Q: What does r2SCAN give for RePd₄Ag [Pmmm, no. 47]?
A: The density of states N(E) averaged over approximately E_F ± 0.2 eV is 0.644 states/eV per atom.

Q: What does optB88-vdW+SOC give for Sn3Ni2 [P-3m1]?
A: The density of states N(E) averaged over approximately E_F ± 0.2 eV is 0.533 states/eV per atom.

Task: estimate the r2SCAN result for Nb₆FeBi₂ [P6̄2m, no. 189] (-1.5% biaxial strain in the (11-20) plane).
Answer: density of states N(E) averaged over approximately E_F ± 0.2 eV 0.698 states/eV per atom, E_strain 4.140 meV/atom and mean in-plane stress (negative in compression) -2.914 GPa

Q: What does r2SCAN give for NiZn7 [Fm-3m] (-2.4% biaxial strain in the (111) plane)?
A: The density of states N(E) averaged over approximately E_F ± 0.2 eV is 0.254 states/eV per atom, the E_strain is 12.10 meV/atom and the mean in-plane stress (negative in compression) is -5.914 GPa.

Q: What does PBEsol give for Hf₂TaPdSi₄ [Pmm2, no. 25]?
A: The density of states N(E) averaged over approximately E_F ± 0.2 eV is 0.538 states/eV per atom.

Task: estimate the HSE06 result for PbWSSe₃ [Pm, no. 6].
Answer: density of states N(E) averaged over approximately E_F ± 0.2 eV 0.199 states/eV per atom

Task: estimate the LAK result for SrCu [I4/mmm].
Answer: density of states N(E) averaged over approximately E_F ± 0.2 eV 0.447 states/eV per atom

Q: What does r2SCAN+SOC give for praseodymium oxyselenide [P3̄m1, no. 164] (on the lattice of Pr2O2S) (remark: doubtful: the run may have ended in a false, metastable or unconverged electronic or spin state)?
A: The density of states N(E) averaged over approximately E_F ± 0.2 eV is 1.678 states/eV per atom and the maximum absolute local orbital moment is 0.605 μB.